Computed values

crystal  case  theory  remark  chlorine-carbon distance in the transition-state geometry, for the bond that breaks [Å]  lower bound on the magnitude of the transition-state imaginary frequency [1/cm]
bare anatase TiO₂(101)  etch step CCl4(g) → CCl3 (near the surface, with no covalent bond to it) + Cl (on 1 Ti), where the CCl3 is held as a cation (CCl4 breaking its C-Cl bond), lateral cell area of 1.16 nm²  r2SCAN+rVV10  the saddle may be that of another motion  3.34  36